Calculated properties

Cs₅Cu₄O₉ [Imm2] was studied in DFT-r2SCAN (remark: the magnetic order is undecided), where its magnetization M equals 0.06 Bohr magnetons per atom.

Within r2SCAN with independent particles and G0W0's gap, where absorption reaches 1 per μm, Sr2FeH6 [Fm-3m] (gap: G0W0, wavelength: 589, thickness: 500) (remark: by direct transitions alone, 0.46 eV above the indirect gap) is found to have a photon energy at which the absorption coefficient reaches 1 μm⁻¹ of 3.34 eV.

AsCaCoH [P4/nmm] was studied in DFT-r2SCAN, where its formation enthalpy equals -0.68 eV/atom.

Within DFT-r2SCAN, BeF₄Li₂ [I4̄2d] is found to have a magnetization M of 0.00 Bohr magnetons per atom.

Pd₂SmSn [P6₃/mmc] was studied in DFT-PBE, where its density equals 9.45 g/cm3 and its total density of states (TDOS) at EF equals 0.54 per eV per atom.

La₅Tl₃ [I4/mcm] was studied in DFT-r2SCAN, where its density equals 8.15 g/cm3, its formation energy with respect to competing phases equals -37 meV/atom, its cohesion energy equals 3.72 eV/atom and its total density of states (TDOS) at EF equals 0.72 per eV per atom.

Fe₄H₁₀Mg₇O₁₈ [P3m1] was studied in r2SCAN+rVV10, where its formation enthalpy equals -1.94 eV/atom.

Within DFT-r2SCAN, Gd4Ag15In5 [R3m] is found to have a largest atomic magnetic moment of 7.19 μB, a μ0M of 0.70 T, a magnitude of the spin polarization at the Fermi level of 57 % and an E(lowest non-FM order) − E(FM) of 7 meV per magnetic atom.

When Al2Se3 (phase not stated) is measured, the formation enthalpy is -540 kJ/mol, or -1.12 eV/atom (298 K). Within HSEsol, Al₂Se₃ [P6₁] is found to have a formation enthalpy of -0.98 eV/atom.

Within DFT-PBE, PuScNi3Ga [P-3m1] is found to have a volume of 15.2 Å^3/atom.

Within r2SCAN+rVV10, As₂Ba₃S₈ [P3̄m1] is found to have a volume of 26.4 Å^3/atom.

Within DFT-PBE, CeCuRe₂Si₂ [Cmcm] is found to have a density of 10.49 g/cm3, a formation energy with respect to competing phases of -15 meV/atom, a cohesion energy of 5.97 eV/atom and a total density of states (TDOS) at EF of 0.63 per eV per atom.

Within DFT-HSE06, CaCuSb [P6₃/mmc] is found to have a calculated smallest direct band-gap energy Eg,dir of 1.30 eV, a density of 5.28 g/cm3 and a formation energy with respect to competing phases of -122 meV/atom.

Within DFT-r2SCAN, BaPa2O6 [R32] is found to have a density of 7.11 g/cm3 and a cohesion energy of 7.19 eV/atom.

CsPdP [P4/nmm] was studied in DFT-PBE, where its volume equals 36.2 Å^3/atom.

LiMnNaS₂ [P3m1] was studied in DFT-PBE, where its largest atomic magnetic moment equals 3.90 μB, its μ0M equals 0.00 T and its E(lowest non-FM order) − E(FM) equals -163 meV per magnetic atom.

PaCCl3 [P-1] was studied in r2SCAN+rVV10, where its magnetization M equals 0.00 Bohr magnetons per atom.

beta-MnS (element: Mn) was studied in PBEsol+U+V, where its mean Hubbard parameter U from linear-response calculations equals 6.09 eV, its average intersite interaction V with the ligands from linear-response theory equals 0.39 eV and its d-orbital contribution to the valence band maximum from PBEsol+U+V equals 20 %.

Within r2SCAN+rVV10, Ba2OS [R-3m] is found to have a magnetization M of 0.00 Bohr magnetons per atom.

SrTi(PO4)2 [C2/m] was studied in DFT-r2SCAN, where its formation enthalpy equals -2.95 eV/atom.

Within r2SCAN+U+rVV10, Na2MoCl4 [P4/mmm] is found to have a density of 2.78 g/cm3 and a formation energy with respect to competing phases of 139 meV/atom.

F₃RbTl [Fm3̄m] was studied in DFT-r2SCAN, where its formation enthalpy equals -2.38 eV/atom.

Nb₅Se₄ [I4/m] was studied in DFT-r2SCAN, where its formation enthalpy equals -0.80 eV/atom.

Within r2SCAN+rVV10, KLuO₂ [R3̄m] is found to have a density of 6.81 g/cm3, a formation energy with respect to competing phases of -173 meV/atom and a cohesion energy of 5.88 eV/atom.